- O vacancy near an interface of the HfO2/SiO2/Si(001) stack, 0.3 Å into the Si from interface 1, the upper (001) face of Si against SiO2, total charge 0, reaction: Si-Si + NH3 → Si-NH2 + H-Si: HISS (remark: one path at one site in one model; the molecule starts bonded to another atom; not checked against measurements) energy of the initial state with respect to the neutral site plus free NH3 -1.80 eV
- normally bonded Si-Si pair close to the interface in SiO2-on-Si(001) model 2, 1.9 Å into the Si from interface 1, total charge 0, reaction: Si-Si + NH3 → Si-NH2 + H-Si: HISS (remark: one path at one site in one model; an end point may not be fully relaxed; the path dips below its start; not checked against measurements) energy of the initial state with respect to the neutral site plus free NH3 0.31 eV